Simulation summary

Compound, Space group, Case, Functional, Remark, Result
the reaction Ti(CH3CH(CH3)O)2* → Ti(CH3CH(CH3)O)* + CH3CH(CH3)O* on Si/Ti-terminated Ti5Si3(0001), -, -, RPBE//rev-vdW-DF2, this method puts whole depositions too far uphill; the program warned about an electronic state, reaction energy (each species adsorbed separately) -0.18 eV
Al2O3 on the cation-terminated (001) face of In0.5Ga0.5As, -, O atom (bonded to 3 Al at 1.78 to 1.87 Å; 2.9 Å from the defect's centre; 2.3 Å into the amorphous Al2O3 from the interface) at a Ga dangling bond (backed by two As and one O) with added OH (charge 0; 0.2 Å into the amorphous Al2O3 from the interface) in a stack, HSE06 hybrid DFT, one small model of the interface; the alloy is an ordered stand-in, intrinsic-atomic-orbital (IAO) charge of O (ground state) -0.90 e
rhombohedral LaAlO3, R-3c, "Co migration by the interstitial mechanism, path: the lowest for long-range travel, charge 0", r2SCAN meta-GGA, "rough, as the host's stress is far from linear; a rival form or path lies close; the supercell may bias an open shell's anisotropy; depends on the cell's size; not checked against measurements", slope of the migration barrier with tensile biaxial strain in the (001) plane -36 meV/%; slope of the migration barrier with tensile strain under uniaxial stress along [100] (minimum over orientations) -41 meV/%; slope of the migration barrier with tensile strain under uniaxial stress along [100] (maximum over orientations) 28 meV/%
monoclinic hafnium dioxide, P2_1/c, "complex formed by an In-for-Hf substitution and a Si-for-Hf substitution, charge -1, atom: In with 7 O at 2.08 to 2.39 Å, part of the defect", r2SCAN meta-GGA, -, Bader charge of In (ground state) 2.00 e
Si(100)-2×1 fully terminated by H–Si–Si–H dimers, -, "reaction Si-H* + W(NtBu)2(NMe2)2 → Si-NMe2* + WH(NtBu)2(NMe2) (ligand's swap with surface hydrogen), A_cell = 1.18 nm²", RPBE//r2SCAN+rVV10, not checked against measurements, "adsorption energy before reaction (negative if bound) 0.64 eV; reaction energy (from the separated reactants to the separated products) 0.36 eV; reaction energy (from the separated reactants to the adsorbed products, before desorption) 1.76 eV; desorption energy of the gaseous product -1.40 eV"
"Ge(GeH3)2(OH)-GeH3 as a germanium cluster model, Ge-Ge bond oxidized by CH3CO3H(aq) with HF(aq)", -, "3 extra explicit H2O, preassociated etchant at 1 mol/L, multistep oxidation", ωB97M-V/SMD//B3LYP-D4, "this method missed its lab check; the change with temperature is unreliable; probably too high, as this functional overestimates saddles with a long O-O bond; ωB97M-V's barriers for Ge and SiGe are far above those from measured etch rates", "Gibbs energy barrier at 80 °C (largest rise from the reactants or any minimum reached first) 109.6 kJ/mol; log10 of the Eyring rate per bond in s⁻¹ (80 °C, 1 mol/L of preassociated etchant) -3.3"
amorphous InGaZnO4 of low density (4.75 g/cm³), -, "O atom (neighbours Ga at 1.79 Å (which has 4 O), Ga at 1.85 Å (4 O), In at 2.08 Å (6 O)), defect-free, quenched sample 7, 1 eV broadening, energy scale calibrated to ZnO's measured peak", LAK with a full core hole on r2SCAN geometries, such values missed their lab check; a learned potential made the glass, onset of the O K-edge absorption (where the cross-section reaches 0.25 Mb) 532.80 eV; centroid of the O K-edge absorption (over 528 to 548 eV) 539.14 eV; peak energy of the O K-edge absorption (1st of 4 peaks) 534.4 eV; peak energy of the O K-edge absorption (2nd of 4 peaks) 536.3 eV; peak energy of the O K-edge absorption (3rd of 4 peaks) 538.1 eV; peak energy of the O K-edge absorption (4th of 4 peaks) 543.2 eV
amorphous W2C with one added La atom, -, "optimized from starting points in the largest free-volume pockets, avg. over sites", PBEsol on r2SCAN geometries, not checked against measurements; a learned potential made the glass, solution energy (against bulk La) 2.22 eV
amorphous In-Ga-Zn oxide (In:Ga:Zn = 2:1:2), -, "O atom (neighbours Zn at 1.91 Å (which has 4 O), Ga at 1.94 Å (5 O), Ga at 1.97 Å (5 O), Zn at 2.25 Å (5 O)), defect-free, quenched sample 6, 1 eV broadening, energy scale calibrated to ZnO's measured peak", r2SCAN with half a core hole, not checked against measurements; a learned potential made the glass, peak cross-section of the O K-edge absorption (1st of 2 peaks) 1.18 Mb; peak cross-section of the O K-edge absorption (2nd of 2 peaks) 1.06 Mb
"Si2H6(ads) → SiH3SiH2(ads) + H(ads) on Mo3Si(110) (Si termination, Br precoverage 7.4 nm⁻²)", -, slab cell with a surface area of 1.35 nm², r2SCAN+rVV10//rev-vdW-DF2, "the same calculation in rev-vdW-DF2 missed its lab check on clean surfaces' barriers; the layer rearranges into a higher form than its reference, and a lower one may exist", activation barrier from the adsorbed reactant 0.89 eV; energy of the transition state relative to the gas-phase reactant 0.57 eV
ordered ZnSe0.25S0.75, P-43m, "C interstitial, atomically ordered alloy", HSE06 hybrid DFT, -, "distance from the C atom to its nearest neighbour, S (charge +3) 1.74 Å; distance from the C atom to its nearest neighbour, S (charge +2) 1.51 Å; distance from the C atom to its nearest neighbour, S (charge +1) 1.59 Å; distance from the C atom to its nearest neighbour, S (charge 0) 1.65 Å; distance from the C atom to its nearest neighbour, S (charge -1) 1.73 Å"
4H-silicon carbide, P6_3mc, "complex formed by a B-for-C substitution and a Ge-for-Si substitution, lowest-energy configuration for each charge state", r2SCAN meta-GGA, not checked against measurements, "relaxation volume (charge -1, Fermi level at the valence band top) 8.1 Å³; relaxation volume (charge -1, Fermi level at the conduction band bottom) 7.7 Å³; slope of the formation energy with tensile biaxial strain in the (001) plane (charge -1, Fermi level at the valence band top) -173 meV/%; slope of the formation energy with tensile strain under uniaxial stress along [100] (charge -1, Fermi level at the valence band top, minimum over orientations) -73 meV/%; slope of the formation energy with tensile strain under uniaxial stress along [100] (charge -1, Fermi level at the valence band top, maximum over orientations) -68 meV/%"
C on Si's site with added H near the interface of nitrided SiO2 on the polar faces of 4H-SiC, -, "4H-SiC (0001) Si-face/SiO2 after nitridation, interface 1, 5.8 Å into the 4H-SiC", TASK, one site in one model; shallow levels aren't counted, stable charge with the Fermi level at the VBM of 4H-SiC 1 e; stable charge with the Fermi level at the CBM of 4H-SiC -1 e
the reaction CCHCHCHC* → CCHCHCC* + H* on Al/Ir-terminated IrAl(110) precovered with 15.6 Al per nm², -, 1.02 nm² cell, r2SCAN+rVV10//rev-vdW-DF2, not checked against measurements; the surface itself rearranges, reaction energy (each species adsorbed separately) 0.72 eV
MgSiO3 glass, -, "one N2 molecule, at one cell's bottleneck, in a ring of 3 Mg, 3 Si and 6 O atoms, centred 1.32 Å from the nearest atom of the undisturbed glass, closest contact N to Mg 2.33 Å", r2SCAN on r2SCAN+rVV10 geometries, "not checked against measurements; a learned potential made the glass; bonds of the glass change; a lower path may be missing; the top is approximate, as no saddle converged", "barrier to permeation (highest point of the easiest path through the glass, relative to the free gas) 3.60 eV; barrier to diffusion (highest point of the easiest path through the glass, relative to the lowest site) 3.27 eV"
HfSiO4 (hafnium orthosilicate), I4_1/amd, Ta-for-Si substitution, r2SCAN with HSE06 band edges, a further charge may be stable; this method missed its lab check, highest stable charge 1 e
tetragonal rutile stannic oxide, -, "complex formed by a N-for-O substitution and a Zn-for-Sn substitution, charge +3, C1 symmetry, local vibrational mode: the 3rd highest of 3", RPBE at r2SCAN's lattice, "its lab check passed, but had no case like this; may lie within the host's longitudinal optical band", harmonic wavenumber 797 cm-1
Cp2WH2/O2 thermal ALD of W on W(110), -, "doses: 10 Pa for 2 s then 100 Pa for 10 s, with 5 s purges", a mean-field microkinetic model on optB88-vdW//rev-vdW-DF2 (worse than guessing on published processes), "this model missed its lab check; the growth of metal is probably false, as such processes give oxides; the precursor already loosens a ligand as it lands; the model has no sink for the precursor's carbon, so any that stays limits growth; saturation is unsure, as dense layers rebuild the surface; self-limited growth", net W growth per cycle (400 °C) 1.8 atoms/nm²
a Ge vacancy near the interface of SiO2 on relaxed Si0.25Ge0.75(001), -, "9.0 Å into the Si0.25Ge0.75 from interface 2, at a site bonded to 3 Ge + 1 Si", HSE06 hybrid DFT, one site in one model; one charge is only metastable; not converged with the cell's size; this method missed its lab check, transition level above valence band of amorphous SiO2 (-3/-4) 5.56 eV; transition level below conduction band of amorphous SiO2 (-3/-4) 1.91 eV
interstitial H close to the interface of HfO2 on the Ga-terminated (001) surface of GaAs, -, "0.7 Å into the amorphous HfO2 from interface 2, the lower cation-terminated (001) face of GaAs against HfO2, bonded to 1 O at charge +1, bonded to 1 O at charge -1, Fermi level at the VBM of GaAs, against H2 molecules", HSE06 hybrid DFT, one site in one model; not checked against measurements, formation energy (charge +1) -1.40 eV
"bare Si0.5Ge0.5(100), with buckled dimers (p(2×2))", -, "surface Si atom (bonded to Si and 2 Ge, and to Cl of the adsorbate; 0.7 Å below the adsorbate-free surface's top heavy atom) beside intact adsorbed HfCl4, coverage 0.82 per nm²", r2SCAN on r2SCAN+rVV10 geometries, one random arrangement of the alloy, "Bader charge of Si (ground state) 0.36 e; Bader charge of Si (with the core hole, counting its charge) -0.41 e"
zincblende aluminum arsenide, F-43m, "complex formed by a Be-for-Al substitution and a missing As atom, charge +2, C3v symmetry, local vibrational mode: the highest of 2 found about its light atoms, 2-fold degenerate", PBEsol at r2SCAN's lattice, -, "harmonic wavenumber (64-site cell, one k-point) 574 cm-1"
the Σ99 (771)[1-10] symmetric tilt grain boundary in fcc Cu, -, "pulled along its normal at 0 K with the lateral lattice held, 66-site bicrystal 2.5 Å across at its narrowest with boundaries 12 Å apart, 450 eV cutoff, strain counted from the clean bicrystal's length, tension positive", GGA-PBEsol, a lower structure of the boundary exists, normal stress (at 0% strain) 0.5 GPa; normal stress (at 3% strain) 6.1 GPa; normal stress (at 6% strain) 9.9 GPa
ZrN (zirconium mononitride), Fm-3m, "vacancy-mediated migration of Sb, Zr-site substitutional–vacancy pair, vacancy also on the Zr site", r2SCAN meta-GGA, -, Bader charge of Sb (in the lowest state) 1.52 e; magnetic moment of Sb (in the lowest state) 0 μB; relaxation volume (in the lowest state) 2.9 Å³; shortest Sb-N distance (in the lowest state) 2.15 Å